{"formula": "α-cristobalite SiO₂(101) surface with 4.9 single silanol groups per nm²", "case": "C atom (in C10H24N3W; bonded to 3 H and N; one of 2 alike) of the adsorbed product of the step O-H* + W(NtBu)2(NMe2)2 → O-W(NtBu)2(NMe2)* + HNMe2, at a coverage of 0.61/nm²", "xc": "r2SCAN ΔSCF on r2SCAN+rVV10 geometries", "remark": "not checked against measurements; the product may have lower forms", "core-level C 1s binding-energy shift (relative to C bonded to 3 H and N in gaseous W(NtBu)2(NMe2)2) [eV]": 0.36, "initial-state part of the C 1s shift (relative to C bonded to 3 H and N in gaseous W(NtBu)2(NMe2)2) [eV]": 0.85, "final-state (screening) part of the C 1s shift (relative to C bonded to 3 H and N in gaseous W(NtBu)2(NMe2)2) [eV]": -0.49}
{"formula": "the reaction Al(dmap)I2* → Al(dmap)I* + I* on Al-terminated θ-CuAl2(001)", "case": "dmap: 1-dimethylamino-2-propoxide", "xc": "RPBE//rev-vdW-DF2", "barrier height from the adsorbed reactant to the transition state [eV]": 0.01, "transition-state energy referenced to the vapour-phase reactant [eV]": -0.61}
{"formula": "diamond cubic Si", "sg": "Fd-3m", "case": "Li on Si's site, charge -1, 2 unpaired electrons, no free-carrier scattering, 1e20 defects/cm³", "xc": "HSE06 (partly with r2SCAN force constants) + T-matrix and Boltzmann transport", "remark": "the same calculation in r2SCAN missed its lab check on dopants that give free carriers; leaves out scattering by the defect's spin or reorientation; rough, as its electronic state depends on the k-points; rough, as an atom is too loosely held to be harmonic", "mean defect-induced phonon scattering rate at 1 THz [ns⁻¹]": 350, "mean defect-induced phonon scattering rate at 1.5 THz [ns⁻¹]": 7.7, "mean defect-induced phonon scattering rate at 2 THz [ns⁻¹]": 29, "mean defect-induced phonon scattering rate at 3 THz [ns⁻¹]": 290, "mean defect-induced phonon scattering rate at 4 THz [ns⁻¹]": 150, "mean defect-induced phonon scattering rate at 6 THz [ns⁻¹]": 150}
{"formula": "initially bare amorphous InGaZnO4, after adsorbing 1.7 HF per nm²", "case": "removal of one surface atom as ZnF2(g), 1.16 nm² cell", "xc": "r2SCAN+rVV10", "remark": "not checked against measurements; a rebuilt layer, which a real surface needn't reach; an upper bound; one patch of a glass that a learned potential made", "ΔE_removal at the most favorable site found, with any ligands drawn from the surface [eV]": 5.31}
{"formula": "TeO₂ (amorphous)", "xc": "DD-PBE0 on r2SCAN+rVV10 cells", "remark": "a learned potential made the glass", "computed electronic gap with band tails included [eV]": 4.42}
{"formula": "3C-SiC", "sg": "F4̄3m", "case": "Ru replacing C (Ru_C)", "xc": "HSE06", "ZPL energy for electron capture by the +1 charge state [eV]": 1.35, "Franck–Condon relaxation energy on electron trapping by the +1 charge state [eV]": 0.88, "mean energy of the phonons coupled to electron capture by a center of charge +1 [meV]": 45, "configuration-coordinate crossing-point barrier for electron capture by the +1 charge state [eV]": 0.06}
{"formula": "gas-phase reaction LaEt3 + NH3 → LaEt2(NH2) + C2H6", "xc": "PBE0-D3(BJ)", "size of the imaginary frequency along the reaction coordinate at the transition state [1/cm]": 1296, "internuclear distance of the partially broken N-H bond in the activated complex [Å]": 1.297, "internuclear distance of the partially broken La-C bond in the activated complex [Å]": 2.670, "C-H distance of the forming bond at the TS [Å]": 1.484, "La-N distance of the forming bond at the TS [Å]": 2.476}
{"formula": "amorphous mixed oxide of indium, gallium and zinc in the atomic proportions 5:1:6", "case": "O atom (neighbours Zn at 2.07 Å (which has 5 O), In at 2.12 Å (5 O), Zn at 2.13 Å (4 O), In at 2.19 Å (5 O); 2.44 Å from the defect) at an O vacancy holding one H (charge +1; as H on metal; the missing O was bonded to 1 In and 3 Zn; nearest metals Zn at 1.8 Å, In at 2.1 Å, Zn at 2.4 Å, Zn at 2.4 Å and In at 3.6 Å)", "xc": "LAK on r2SCAN geometries", "remark": "such values missed their lab check; a learned potential made the glass", "¹⁷O quadrupolar coupling constant C_Q [MHz]": -2.85, "asymmetry parameter η of the electric field gradient tensor": 0.41}
{"formula": "LiIr", "sg": "P-6m2", "case": "r2SCAN structure", "xc": "r2SCAN+SOC + Boltzmann transport with a constant mean free path", "remark": "not checked against measurements", "three-axis average of the transverse orbital MR at a field-mean free path product of 100 T nm [%]": 0.72, "three-axis average of the transverse orbital MR at a field-mean free path product of 1000 T nm [%]": 30, "longitudinal orbital magnetoresistance Δρ/ρ at Bℓ = 100 T nm, averaged over three axes [%]": 0.49, "longitudinal orbital magnetoresistance Δρ/ρ at Bℓ = 1000 T nm, averaged over three axes [%]": 6.9}
{"formula": "amorphous mixed oxide of indium, gallium and zinc in the atomic proportions 10:1:1", "case": "In atom (bonded to 5 O; 3.19 Å from the defect) at interstitial H (charge +1; as a hydroxyl; nearest metals Zn at 2.2 Å, In at 2.6 Å, In at 2.7 Å, In at 2.8 Å and In at 2.9 Å)", "xc": "r²SCAN", "remark": "not checked against measurements; a learned potential made the glass; without the cell's charged background, about 0.2 eV higher per unit of positive charge; with the core hole its sign may differ", "initial-state In 1s core-level binding energy shift relative to the In average in the defect-free film [eV]": 0.05, "initial-state contribution to the In 1s binding energy shift, referenced to the same atom with no defect present [eV]": -0.01}
{"formula": "the reaction CH3NH* → CH3N* + H* on Mo(110)", "xc": "harmonic transition-state theory on rev-vdW-DF2", "remark": "this method missed its lab check on barriers", "decadic logarithm of the forward rate coefficient in s⁻¹ at 200 °C": 10.8, "decadic logarithm of the forward rate coefficient in s⁻¹ at 300 °C": 11.3, "decadic logarithm of the forward rate coefficient in s⁻¹ at 400 °C": 11.6, "log10(k_rev/s⁻¹) at 300 °C, per site at unit coverages": 0.8}
{"formula": "clean (110) surface of tungsten", "case": "reaction Hf(NEtMe)4 → Hf(NEtMe)3* + NEtMe* (Hf(NEtMe)4 = tetrakis(ethylmethylamido)hafnium) at a full inhibitor layer of (dimethylamino)trimethylsilane (bound by SiMe3(NMe2) → SiC5H14N* + ½ H2; 2.0 per nm²), supercell area of 1.48 nm²", "xc": "optB88-vdW//r2SCAN+rVV10", "remark": "not checked against measurements; its electronic state is in doubt; the inhibitors move aside, over an unknown barrier", "energy barrier with respect to the adsorbed state [eV]": 2.48}